## As2Se3 [P-1]
HSE06+SOC results
undoped Seebeck coefficient (900 K): -170 μV/K

## In3SbS6 [P21/m]
r²SCAN+SOC results
undoped Seebeck coefficient (second, 900 K): -347 μV/K

## PrZn3P3 [P63/mmc]
HSE06 results
undoped Seebeck coefficient (a, 300 K): -60 μV/K
undoped Seebeck coefficient (a, 600 K): -72 μV/K
undoped Seebeck coefficient (a, 900 K): -85 μV/K

## Ba4SrTe5 [R-3m]
r²SCAN+SOC results
undoped Seebeck coefficient (c, 900 K): -303 μV/K

## BaCa2BiAs [P4mm]
HSE06+SOC results
undoped Seebeck coefficient (900 K): -591 μV/K

## HfZr2Se6 [P-3m1]
HSE06+SOC results
undoped Seebeck coefficient (c, 600 K): 761 μV/K
undoped Seebeck coefficient (c, 900 K): 567 μV/K

## Bi3AsS6 [Cmc21]
HSE06+SOC results
undoped Seebeck coefficient (600 K): 11 μV/K
undoped Seebeck coefficient (900 K): 28 μV/K

## Ba3Ge2N2 [P21/m]
HSE06+SOC results
undoped Seebeck coefficient (second, 300 K): 1 μV/K
undoped Seebeck coefficient (second, 600 K): 0 μV/K
undoped Seebeck coefficient (second, 900 K): -4 μV/K

## BaSrOTe [P4/nmm]
r²SCAN+SOC results
undoped Seebeck coefficient (900 K): -403 μV/K

## Bi4Te5S [Cm]
HSE06+SOC results
undoped Seebeck coefficient (best conducting, 900 K): -20 μV/K
undoped Seebeck coefficient (second, 900 K): -36 μV/K

## BaAgBiSe3 [P21/m]
r²SCAN+SOC results
remark: The undoped crystal's own electrons and holes change the coefficient by 10 μV/K or more up to 10¹⁸ per cm³ at 600 K and up to 10¹⁹ at 900 K, and the second set's often at heavier doping and lower temperature too. Those values, of which some even have their sign reversed, hang on the gap, and on giving electrons and holes the same relaxation time. r2SCAN usually makes a gap too narrow. HSE06 gives these bands a gap of 1.00 eV
undoped Seebeck coefficient (best conducting, 300 K): -538 μV/K
undoped Seebeck coefficient (second, 300 K): -963 μV/K

## Ba2AlTe4 [P21/m]
HSE06+SOC results
undoped Seebeck coefficient (600 K): 0 μV/K

## BeP2 (beryllium diphosphide) [P41212]
HSE06+SOC results
undoped Seebeck coefficient (a, 900 K): -117 μV/K

## Hg5Te4Se [R3m]
HSE06+SOC results
undoped Seebeck coefficient (c, 300 K): -90 μV/K
undoped Seebeck coefficient (c, 600 K): -112 μV/K
undoped Seebeck coefficient (c, 900 K): -85 μV/K

## orthorhombic perovskite barium plumbate
HSE06+SOC results
undoped Seebeck coefficient (300 K): -222 μV/K
undoped Seebeck coefficient (600 K): -112 μV/K
undoped Seebeck coefficient (900 K): -85 μV/K

## Ba2ZrTaS6 [P21/c]
r²SCAN+SOC results
remark: The undoped crystal's own electrons and holes change the coefficient by 10 μV/K or more up to 10²¹ per cm³ at 300 K, up to 10²¹ at 600 K and up to 10²¹ at 900 K, and the second set's often at heavier doping and lower temperature too. Those values, of which some even have their sign reversed, hang on the overlap, and on giving electrons and holes the same relaxation time. r2SCAN can close a real gap. HSE06 gives these bands no gap
undoped Seebeck coefficient (third, 300 K): -9 μV/K
undoped Seebeck coefficient (third, 600 K): -19 μV/K

## Ti7Sn3O20 [Cmmm]
r²SCAN+SOC results
undoped Seebeck coefficient (900 K): -124 μV/K

## Ta2PdSe2S4 [C2/m]
HSE06+SOC results
undoped Seebeck coefficient (best conducting, 900 K): -3 μV/K

## SrPt4As6 [C2/c]
r²SCAN+SOC results
remark: The undoped crystal's own electrons and holes change the coefficient by 10 μV/K or more up to 10¹⁹ per cm³ at 600 K and up to 10²⁰ at 900 K, and the second set's often at heavier doping and lower temperature too. Those values, of which some even have their sign reversed, hang on the gap, and on giving electrons and holes the same relaxation time. r2SCAN usually makes a gap too narrow. HSE06 gives these bands a gap of 0.49 eV
undoped Seebeck coefficient (second, 300 K): 4 μV/K
undoped Seebeck coefficient (second, 900 K): 9 μV/K

## Ba3AlSb3 [Cmce]
r²SCAN+SOC results
remark: The undoped crystal's own electrons and holes change the coefficient by 10 μV/K or more up to 10¹⁸ per cm³ at 600 K and up to 10¹⁹ at 900 K, and the second set's often at heavier doping and lower temperature too. Those values hang on the gap, and on giving electrons and holes the same relaxation time. r2SCAN usually makes a gap too narrow. HSE06 gives these bands a gap of 0.80 eV
undoped Seebeck coefficient (b, 300 K): 43 μV/K
undoped Seebeck coefficient (b, 900 K): 29 μV/K

## BaLaCuSe3 [Cmcm]
r²SCAN+SOC results
undoped Seebeck coefficient (600 K): -536 μV/K

## paracostibite (cobalt antimony sulfide)
r²SCAN+SOC results
remark: The undoped crystal's own electrons and holes change the coefficient by 10 μV/K or more up to 10¹⁹ per cm³ at 600 K and up to 10²⁰ at 900 K, and the second set's often at heavier doping and lower temperature too. Those values, of which some even have their sign reversed, hang on the gap, and on giving electrons and holes the same relaxation time. r2SCAN usually makes a gap too narrow
undoped Seebeck coefficient (600 K): -10 μV/K
undoped Seebeck coefficient (900 K): -58 μV/K

## BaBi2Se4 [Cmcm]
HSE06+SOC results
undoped Seebeck coefficient (c, 300 K): -172 μV/K

## TaNiTe5 [Cmcm]
HSE06+SOC results
undoped Seebeck coefficient (a, 300 K): 1 μV/K
undoped Seebeck coefficient (a, 600 K): 2 μV/K
undoped Seebeck coefficient (a, 900 K): 4 μV/K